Q: What does r²SCAN give for Mg3Pd2AuGa3 in P-62m, no. 189?
A: The ħω_p (intraband, unscreened) is 5.41 eV, the lowest of the three principal unscreened plasma energies is 4.94 eV, the lowest plasmon energy is 14.06 eV, the −ε_1/ε_2 at 633 nm is 1.3, the α_s (opaque sample) is 28 % and the visible light transmittance of a 10 nm film is 30 %.

Q: What does r²SCAN give for CaZn2Si2 in I4/mmm, no. 139?
A: The modulus of the zinc nuclear quadrupole coupling e²Qq/h is 7.77 MHz, the highest-frequency Zn NQR line is 2.33 MHz, the principal component of the electric field gradient at the silicon site is 1.45 ×10²¹ V/m² and the η_Q(Si) is 0.00.

Task: estimate the r²SCAN result for Ba2Sr3Pd in Immm, no. 71.
Answer: bulk modulus B 13 GPa

Task: estimate the HSE result for Cs2PbBr2F2 in I4/mmm, no. 139.
Answer: calculated min. direct gap 4.21 eV, calculated band gap with SOC 3.34 eV and calculated minimum direct band gap with spin-orbit coupling 3.34 eV